First-principles data

When the recoil ejection of Si from the surface of Si(100)-(2×1) with one NH$_2$ and one H on each dimer, all NH$_2$ on the same side of the dimer row (kick along the outward normal to the Si atom, which has 4 Si-Si bonds to the surface and lies 3.49 Å below the highest atom, 1.18 nm² cell at 0 K, one trajectory after a recoil of 13.48 eV) is calculated with r2SCAN molecular dynamics, the increase in potential energy at t = 5.71 fs is 1.62 eV, the increase in potential energy at t = 12.06 fs is 4.30 eV, the increase in potential energy at t = 18.11 fs is 5.43 eV, the increase in potential energy at t = 26.26 fs is 6.52 eV, the increase in potential energy at t = 34.95 fs is 7.21 eV and the increase in potential energy at t = 45.81 fs is 7.64 eV.
We ran r2SCAN molecular dynamics on one impact of a neutral 50 eV Ar atom on fluorinated monoclinic HfO2(-111), with 18.3 F per nm² (incident along the normal, aimed at a point 0.1 Å from the highest Hf atom, on a line that passes 0.54 Å from F 1.8 Å above the top and 0.10 Å from Hf at the top, slab at 0 K, depths below the host's highest atom, negative above it) (remark: the total energy wasn't well conserved; one trajectory, not a mean) and found that its increase in potential energy at t = 192.4 fs is 21.01 eV and its increase in potential energy at t = 528 fs is 14.51 eV.
We ran r2SCAN molecular dynamics on one impact of a neutral 5 eV Cl atom on clean β-Si$_3$N$_4$ (0001) surface after reconstruction (incident along the normal, aimed at a point 0.1 Å from the highest Si atom, on a line that passes 0.10 Å from Si 0.6 Å below the top and 1.66 Å from N at the top, slab at 0 K, depths below the host's highest atom, negative above it) (remark: one trajectory, not a mean) and found that its increase in potential energy at t = 1.3 fs is -0.26 eV, its increase in potential energy at t = 13 fs is -0.48 eV, its increase in potential energy at t = 24.4 fs is -0.88 eV, its increase in potential energy at t = 36 fs is 0.90 eV, its increase in potential energy at t = 40.4 fs is 2.85 eV and its increase in potential energy at t = 76.9 fs is 2.19 eV.
We ran r2SCAN molecular dynamics on the recoil ejection of SiF3 from the surface of α-cristobalite SiO2(101) with 4.9 F per nm², then modified (O replaced by 2 F: 3.7 per nm²) (kick along the outward normal to the group SiF3 as a whole, which has 1 Si-O bond to the surface and whose Si lies 1.02 Å below the highest atom, 1.63 nm² cell at 0 K, one trajectory after a recoil of 10.96 eV) and found that its increase in potential energy at t = 192.45 fs is 8.49 eV and its increase in potential energy at t = 240.45 fs is 8.23 eV.